DFT results

When the (100) face of orthorhombic intermetallic TiRh5 [Cmmm] (thickness t = 7.6 Å) is calculated with DFT (PBEsol), the workfunction is 4.82 eV.
When the (001) face of tetragonal intermetallic Ni4InSn6 [I-42m] (thickness t = 14.1 Å) is calculated with DFT (PBEsol), the workfunction is 4.51 eV.
We ran r2SCAN meta-GGA on the (10-10) face of D019 Ir3W (thickness t = 14.3 Å) and found that its workfunction is 5.08 eV.
We ran rVV10 on a sheet of Hf2TaSSe5 [Cm] (1 layer) (remark: doubtful) and found that its workfunction is 5.06 eV.
We ran DFT (PBEsol) on the (100) face of tetragonal intermetallic VPd7 [I4/mmm] (thickness t = 3.9 Å) and found that its workfunction is 5.02 eV.
When the (10-10) face of hexagonal lanthanum copper germanide LaCu3Ge2 [P63/mmc] (thickness t = 3.5 Å) is calculated with HSE12 (remark: doubtful), the workfunction is 3.78 eV.
We ran r2SCAN meta-GGA on the (010) surface of TaPt5 [C2/m] (7.8 Å film) and found that its workfunction is 5.22 eV.
When the (111) face of cubic intermetallic TiRh3 [Pm-3m] (thickness t = 13.2 Å) is calculated with DFT (PBEsol), the workfunction is 4.79 eV.
When the (010) face of monoclinic intermetallic Pt4CuSn [C2/m] (thickness t = 9.4 Å) is calculated with HSE12s, the workfunction is 5.25 eV.
When a neutral vacant tellurium site (site 4 of 9) in a sheet of ZrHf4STe9 (30-atom host supercell) is calculated with GAM (remark: doubtful), the workfunction is 4.41 eV.
When a (110) film of Sr4Mg3Ag (about 11 Å thick (on the ordered crystal's own axes), with Ca for the outermost Sr) is calculated with r2SCAN meta-GGA, the workfunction is 2.91 eV.
We ran DFT (PBEsol) on a (0001)-oriented film of intermetallic Ti2W3 (approx. thickness: 9 Å, orientation: {111} (parent cubic basis), substitution: Ta for outermost Ti) and found that its workfunction is 3.71 eV.
When a neutral lead-on-indium antisite in a sheet of indium lead fluoride In2PbF4 (28-atom host supercell) is calculated with r2SCAN+rVV10 (remark: doubtful), the workfunction is 2.90 eV.
When the (001) face of orthorhombic intermetallic Ti2Rh [Cmcm] (thickness t = 10.9 Å) is calculated with r2SCAN meta-GGA, the workfunction is 4.38 eV.
When the (001) face of orthorhombic intermetallic TiCoGa2 [Cmcm] (thickness t = 12.3 Å) is calculated with DFT (PBEsol), the workfunction is 4.34 eV.
When the (100) face of orthorhombic intermetallic ZrCuGa [Pnma] (thickness t = 9.7 Å) is calculated with HSE06 hybrid DFT, the workfunction is 4.63 eV.
We ran r2SCAN meta-GGA on the (100) face of tetragonal palladium tin telluride Pd6SnTe2 [I4mm] (thickness t = 8.0 Å) and found that its workfunction is 4.65 eV.
We ran r2SCAN+D3(BJ) on the (010) face of monoclinic intermetallic Cu4ZnAl [C2/m] (thickness t = 3.5 Å) and found that its workfunction is 4.48 eV.
We ran HSE06 hybrid DFT on the (100) surface of TiNi3Al4 [I4/mmm] (9.7 Å film) (remark: doubtful) and found that its workfunction is 4.45 eV.
We ran HSE12s on the (11-20) face of rhombohedral tantalum nickel silicide TaNiSi [R-3m] (thickness t = 5.8 Å) and found that its workfunction is 4.28 eV.
When the (11-20) face of trigonal palladium cobalt nickel germanide PdCo2NiGe2 [P3m1] (thickness t = 4.0 Å) is calculated with optB86b-vdW, the workfunction is 4.81 eV.
We ran DFT-LDA on a sheet of Mo4ReS8Se2 [Cm] (2 layers) (remark: doubtful) and found that its workfunction is 4.39 eV.
We ran r2SCAN meta-GGA on a (100) film of Ta7Mo (about 9 Å thick ({110} on the underlying cubic axes), with W for the outermost Mo) and found that its workfunction is 4.92 eV.
When the (001) face of tetragonal intermetallic V4Al5 [I4/mmm] (thickness t = 3.5 Å) is calculated with HSE06 hybrid DFT, the workfunction is 4.22 eV.
We ran r2SCAN meta-GGA on the (001) face of cubic intermetallic BaIr2 [P4332] (thickness t = 5.0 Å) and found that its workfunction is 3.10 eV.
We ran HISS on the (10-10) surface of Mg3RhAl3Si2 [P-62m] (11.6 Å film) and found that its workfunction is 4.01 eV.
We ran PBEsol+SOC on the (001) face of cubic neptunium arsenide NpAs [Fm-3m] (thickness t = 14.3 Å) and found that its workfunction is 3.63 eV.
When the (100) surface of In2AsSb [P4/nmm] (5.7 Å film) is calculated with HSE06 hybrid DFT, the workfunction is 4.44 eV.
When an ultrathin sheet of monoclinic MnAsS4 [C2/m] (2-layer) is calculated with r2SCAN meta-GGA, the workfunction is 5.69 eV.
When the (001) face of orthorhombic magnesium titanium nitride MgTi4N5 [Immm] (thickness t = 14.9 Å) is calculated with r2SCAN meta-GGA, the workfunction is 3.16 eV.
We ran HSE06 hybrid DFT on the (100) face of tetragonal scandium iron arsenide ScFe4As2 [P42/mnm] (thickness t = 10.4 Å) (remark: doubtful) and found that its workfunction is 4.71 eV.
We ran HSE06 hybrid DFT on the (001) face of monoclinic IrSbAs [P21/c] (thickness t = 14.7 Å) and found that its workfunction is 4.74 eV.